Calculated properties

clean C54-TiSi2(001), C atom (bonded to 3 H and C; one of 4 alike) of intact adsorbed Si(OEt)4, surface coverage 0.64 nm⁻² by r²SCAN ΔSCF on r²SCAN+rVV10 geometries (remark: its lab check passed, but had no case like this; the thin slab distorts; the surface is metastable, as it has a lower form) -> C 1s core-level binding energy (CLBE, Fermi-level reference, aligned to one measured peak) 285.21 eV
reaction H2* + Br* → HBr* + H* on Al-terminated D023-ZrAl3(110) by RPBE//rev-vdW-DF2 (remark: the saddle has no imaginary mode on a rigid slab) -> E_act vs. separately adsorbed reactants 1.60 eV